Task: estimate the r2SCAN meta-GGA result for an O atom (bonded to 2 Ga and 2 Zn; 3.67 Å from the defect) at an O vacancy (charge 0; the missing O was bonded to 2 Ga and 2 Zn; nearest metals Zn at 1.7 Å, Ga at 1.8 Å, Ga at 1.8 Å, Zn at 2.6 Å and Zn at 3.1 Å) in amorphous GaZnO_x (Ga/Zn = 1/1) (remark: not checked against measurements; a learned potential made the glass; with the core hole its sign may differ).
Answer: initial-state O 1s core-level shift (CLS) from the mean O binding energy in the defect-free film 0.12 eV and initial-state O 1s core-level binding energy shift relative to the same atom in the defect-free structure 0.01 eV

Q: What does harmonic transition-state theory on optB88-vdW//rev-vdW-DF2 give for the surface reaction cyclo[CH2CH2CH2CHCH2CH2CHCH](ads) → cod(ads) + H(ads) on Rh(211) (cod: 1,5-cyclooctadiene) (remark: the same calculation in rev-vdW-DF2 missed its lab check on barriers)?
A: The lg(k_fwd/s⁻¹) at 200 °C is 11.3, the lg(k_fwd/s⁻¹) at 300 °C is 11.7, the lg(k_fwd/s⁻¹) at 400 °C is 12.0 and the base-10 logarithm of the per-site reverse rate constant in s⁻¹ at 300 °C and unit coverages is 6.0.

Task: estimate the GGA-PBEsol result for Fm3̄m AlN with oxygen on 6.25% of its anion sites and charge-compensating vacancies on 2.08% of its cation sites (relaxed lattice, Al47N45O3 simulation cell) (remark: the same calculation in r2SCAN+rVV10 missed its lab check).
Answer: energy above the wurtzite phase 201.4 meV per formula unit

Q: What does HSE06 hybrid DFT give for wurtzite GaN with Ca on 16.7% of the cation sites and Ti on 16.7% of the cation sites (stress-free, one quasi-random Ga32Ca8Ti8N48 cell) (remark: not checked against measurements)?
A: The thickness coupling coefficient kt² is 3.2 %.

Q: What does LAK + Boltzmann transport give for fcc copper (110) surface with one adsorbed titanium atom per cell (periodic surface cell of 108 Å²) (remark: the same calculation in r2SCAN missed its lab check; a lower electronic state was found but not used)?
A: The surface diffuseness 1 − p (0 = fully specular) is 0.478, the resistivity size-effect coefficient per surface, Δρ × t, thick-film limit, average over current directions is 6.31 μΩ cm nm, the Δρ·d per surface, thick-film limit, I ∥ [1-10] is 5.09 μΩ cm nm, the Δρ·d per surface, thick-film limit, I ∥ [001] is 7.54 μΩ cm nm, the diffuse-scattering cross-section of a single defect is 40.0 Å² and the excess ρ·t over the clean surface for a normalized defect density of 1 nm⁻² is 5.27 μΩ cm nm.

Q: What does r2SCAN meta-GGA give for a freestanding [110]-oriented nanowire, 0.81 nm in diameter, of cubic ZrN (zirconium nitride) (Fm-3m, cubic) (14 atoms per unit cell, composition Zr7N7) (remark: magnetic here, unlike the bulk, perhaps spuriously; a lower magnetic state may have been missed)?
A: The max. site magnetic moment is 0.43 Bohr magnetons, the min. on-site moment μ_min (negative if antiparallel to μ_max) is 0.00 Bohr magnetons and the summed site magnetic moments Σm_i per 14-atom cell is 1.15 Bohr magnetons.

Task: estimate the r2SCAN with semicore states result for an O atom (bonded to 1 In, 1 Ga and 1 Zn at 1.82 to 2.05 Å) in amorphous InGaZnO4 of low density (4.75 g/cm³) (defect-free, quenched sample 3) (remark: such values missed their lab check; a learned potential made the glass).
Answer: ¹⁷O quadrupole coupling constant (C_Q) 4.96 MHz

Q: What does r2SCAN-D4//ωB97X-D3(BJ) give for the reaction CHF2CH2(g) → C2H3F(g) + F(g) (parent molecule: 2,2-difluoroethyl radical) (remark: not checked against measurements)?
A: The bond cleavage energy at 0 K is 2.51 eV.

Task: estimate the r2SCAN meta-GGA result for an O atom (bonded to 1 In and 2 Ga at 1.82 to 2.20 Å) in amorphous multicomponent oxide with In, Ga and Zn cations in a mole ratio of 2:2:1 (quenched structure 1, no defects) (remark: such values missed their lab check; a learned potential made the glass).
Answer: ¹⁷O quadrupole coupling constant (C_Q) 5.58 MHz and EFG asymmetry parameter η 0.56

Task: estimate the optB88-vdW//rev-vdW-DF2 result for atomic Cl adsorbed on Ni/Si-terminated NiSi(111) precovered with 3.5 Cl per nm² (supercell area of 1.16 nm²) (remark: the same calculation in rev-vdW-DF2 missed its lab check on clean surfaces).
Answer: E_ads (negative if bound) -3.31 eV and change in adsorption energy relative to the clean surface (positive = weaker binding) 0.51 eV

Q: What does r2SCAN-D4//ωB97X-D3(BJ) give for gaseous SiEt(OMe)3 (name: ethyltrimethoxysilane) (remark: not checked against measurements)?
A: The vertical ionization energy is 9.15 eV and the AIE is 8.58 eV.

Q: What does HSE06 ΔSCF on r2SCAN geometries give for F_i–N_O in α-quartz silica (P3221, trigonal) (charge 0, atom: Si with 3 O at 1.61 Å and 1 N at 1.71 Å, 1.7 Å from the defect) (remark: such values missed their lab check; the frozen core may make Si's shifts 10 to 20% too large)?
A: The change in silicon 2p binding energy from its perfect-crystal value is -0.22 eV.

Task: estimate the PBE0-D3(BJ)//ωB97X-D3(BJ) result for the gas-phase dissociative electron attachment e⁻ + CoCl2(OH2) → CoCl(OH2)⁻ (as loosely held pieces) + Cl (remark: not checked against measurements; a ground state's spin is unsure).
Answer: thermodynamic threshold energy at 0 K 3.05 eV

Task: estimate the r2SCAN meta-GGA result for orthorhombic Sc4BCl6 (Pbam, orthorhombic) (structure optimized with r2SCAN, axes chosen so that b > a > c).
Answer: a-axis ρ₀λ figure of merit in the constant-mean-free-path approximation 233 ×10⁻¹⁶ Ω m², ρλ along the b axis at constant λ 219 ×10⁻¹⁶ Ω m², c-axis ρ₀λ figure of merit in the constant-mean-free-path approximation 21.1 ×10⁻¹⁶ Ω m² and ρ×λ figure of merit (constant mean free path, from the isotropic average of the conductivity tensor) 53.3 ×10⁻¹⁶ Ω m²

Q: What does RPBE//rev-vdW-DF2 give for the reaction Ir(CH2CHCHCH2)Cp(g) + 25/2 H2(g) → Ir(s) + 9 CH4(g) (remark: this method missed its lab check, putting depositions too far uphill)?
A: The reaction energy (electronic) is -12.22 eV, the reaction free energy at 200 °C with each gas at 1 bar is -8.22 eV, the reaction free energy at 300 °C with each gas at 1 bar is -7.78 eV and the reaction free energy at 400 °C with each gas at 1 bar is -7.30 eV.

Q: What does scalar-relativistic ωB97M-V give for the chlorine–ruthenium neutral-atom pair in isolation (lowest state found, E(AB) − E(A) − E(B)) (remark: not checked against measurements)?
A: The interatomic potential at 1.2 Å is 40.42 eV, the interatomic potential at 1.3 Å is 24.92 eV, the interatomic potential at 1.4 Å is 14.88 eV, the interatomic potential at 1.5 Å is 8.137 eV, the interatomic potential at 1.6 Å is 3.528 eV and the interatomic potential at 1.8 Å is -1.409 eV.

Q: What does r2SCAN+rVV10 give for a free-standing HfO2 slab (parent phase: monoclinic P21/c, orientation: (001), cation layers: 6) (surface loading of 2 H2O for every 26 Å² of each face) (remark: not checked against measurements)?
A: The interlayer spacing between cation layers 1 and 2 (numbered from the surface, averaged over both faces) is 2.615 Å, the interlayer spacing between cation layers 2 and 3 (numbered from the surface, averaged over both faces) is 2.591 Å and the interlayer spacing between cation layers 3 and 4 (numbered from the surface, averaged over both faces) is 2.594 Å.

Task: estimate the HSE06 on r2SCAN geometries result for an O atom (bonded to 1 In, 1 Ga and 1 Zn; 2.35 Å from the defect) at interstitial H (charge -1; as a hydroxyl; nearest metals Zn at 2.5 Å, In at 2.7 Å, In at 2.7 Å, In at 2.9 Å and Ga at 3.1 Å) in amorphous In-Ga-Zn oxide (In:Ga:Zn = 4:2:3) (remark: such values missed their lab check; a learned potential made the glass; it may ionize in a larger cell; metals trap two of the electrons, and in HSE06 such forms are almost never as stable as charge +1; the sign means little, as η is near 1).
Answer: ¹⁷O quadrupole coupling constant (C_Q) -3.49 MHz

Q: What does ωB97M-V//ωB97X-D3(BJ) give for gaseous (CH3)2CC(OH)CHC(O)C(CH3)3 (remark: not checked against measurements)?
A: The adiabatic ionization potential with rearrangement of the cation is 5.64 eV.

Q: What does harmonic transition-state theory on optB88-vdW//rev-vdW-DF2 give for the SiH2* → SiH* + H* step on the Si-terminated PtSi(011) slab (axes b < a < c) (remark: the same calculation in rev-vdW-DF2 missed its lab check on barriers)?
A: The lg(k_fwd/s⁻¹) at 200 °C is 6.6, the lg(k_fwd/s⁻¹) at 300 °C is 7.7, the lg(k_fwd/s⁻¹) at 400 °C is 8.5 and the base-10 logarithm of the per-site reverse rate constant in s⁻¹ at 300 °C and unit coverages is 4.7.

Q: What does transition-state theory on PBEsol with r2SCAN+rVV10's prefactor give for a single Co adatom on one layer of pseudomorphic Pd on Mo(110) (remark: not checked against measurements; the added element's arrangement is assumed)?
A: The surface-diffusion hop rate per path, lowest-barrier direction, 25 °C is 19000 s⁻¹, the surface-diffusion hop rate per path, lowest-barrier direction, 100 °C is 810000 s⁻¹, the surface-diffusion hop rate per path, lowest-barrier direction, 250 °C is 6.1e+07 s⁻¹ and the surface-diffusion hop rate per path, lowest-barrier direction, 400 °C is 6.6e+08 s⁻¹.

Q: What does harmonic transition-state theory on optB88-vdW//rev-vdW-DF2 give for the reaction NbCp(CO)3* → Nb(CO)3* + (Cp)* on Si-terminated NbSi2(10-12) (remark: the same calculation in rev-vdW-DF2 missed its lab check on barriers; the saddle has no imaginary mode on a rigid slab; the surface itself rearranges; the barrier may be too low, as DFT didn't follow the whole path; the barrier may be far too high, as the path may not begin at the reactant's lowest pose; DFT didn't follow the whole path)?
A: The base-10 logarithm of the per-site reverse rate constant in s⁻¹ at 300 °C and unit coverages is 1.9.

Task: estimate the r2SCAN-D4//ωB97X-D3(BJ) result for the gas-phase dissociative electron attachment e⁻ + HfCl3I → HfCl2I⁻ + Cl (remark: not checked against measurements).
Answer: thermodynamic threshold energy at 0 K 4.10 eV

Q: What does r2SCAN-D4//ωB97X-D3(BJ) give for the gas-phase dissociative electron attachment e⁻ + AlH2(NHMe) → AlH(NHMe) + H⁻ (remark: not checked against measurements)?
A: The thermodynamic threshold energy at 0 K is 2.78 eV.